Calculated properties

SnIn (P6̄m2, #187), 1/1 superlattice; PBEsol; N(E) within ~0.4 eV of EF 0.531 states/eV per atom
Cu₂Pd₃Sb (Cmmm, #65); mBEEF; N(E) within ~0.4 eV of EF 0.355 states/eV per atom
InNb (R3̄m, #166); PBEsol+DMFT; maximum dynamically screened moment of a d shell in the paramagnetic state 0.147 μB; highest instantaneous on-site magnetic moment of the d electrons 1.762 μB; quasiparticle mass renormalization 1.127
GaAl₂WTi₂ (C2/m, #12); rSCAN; N(E) within ~0.4 eV of EF 0.635 states/eV per atom
TiPdGe (Pnma); PBEsol+DMFT; maximum dynamically screened moment of a d shell in the paramagnetic state 0.079 μB; highest instantaneous on-site magnetic moment of the d electrons 1.632 μB; quasiparticle mass renormalization 1.173
Ta3Ti3Ge2 (R32), 1 + 1 superlattice; HSE06; N(E) within ~0.4 eV of EF 0.884 states/eV per atom
NbTaGa (P63/mmc); vdW-DF-cx; N(E) within ~0.4 eV of EF 0.739 states/eV per atom
GaAlTeSSe (Cc, #9), 1/1 superlattice; r2SCAN (remark: doubtful); effective mass of electrons 0.56 mₑ